Calculations on a suspended (111)-oriented film, 1.24 nm in thickness, of TiSi2 (titanium disilicide) in Fddd (a < b < c setting, 20 atomic layers, Si-terminated on both faces with the cut 0.28 Å above the next Si layer, ordered N adlayer of 4.4 atoms/nm² on the top face, 300 K, current along [1-10]) with PBEsol on rescaled r²SCAN geometries (remark: not checked against measurements) yield a ballistic conductance per width (Fermi level shifted by -0.2 eV) of 6.94 G₀/nm, a ballistic conductance per width (Fermi level shifted by -0.1 eV) of 6.88 G₀/nm, a ballistic conductance per width (Fermi level shifted by +0.1 eV) of 6.18 G₀/nm and a ballistic conductance per width (Fermi level shifted by +0.2 eV) of 6.16 G₀/nm.

With HSE06, we obtain for a pair made of the C self-interstitial and a substitutional As atom in diamond (carbon) (q = 0, S = 1/2, approximate Cs symmetry) (remark: its atoms moved far from the named sites) a net spin on all the As atoms of 0.00 electrons and a net spin on all the C atoms of 1.00 electrons.

With HISS, we obtain for a pair made of Li at an interstitial site and S replacing O in quartz (silica) in P3_221 (spin-polarized, total moment 1 μB at charge state 0 and 0 μB at charge state -1) (remark: one charge is never the lowest (negative U); such values missed their lab check) a vertical emission energy if radiative (electron capture at charge 0) of 0.71 eV, a vertical photoionization energy (electron release from charge -1) of 5.13 eV, a vertical emission energy if radiative (hole capture at charge -1) of 3.84 eV and a vertical photoionization energy (hole release from charge 0) of 8.27 eV.

With DD-PBE0 on HSE06 geometries, we obtain for a pair made of Zn replacing Ga and C replacing O in beta-gallium(III) oxide in C2/m (charge 0, spin 1/2, on the Ga site with 4 O at a mean 1.84 Å and the O site with 3 Ga at a mean 1.87 Å, about C1 symmetry, nucleus: Ga with 4 O at 1.80 to 2.00 Å, 2.8 Å from the atom with the most spin) (remark: the isotropic part lacks core polarization) an isotropic ⁶⁹Ga hyperfine coupling a of 78.6 MHz and an axial ⁶⁹Ga hyperfine coupling b (A∥ = a + 2b) of 5.99 MHz.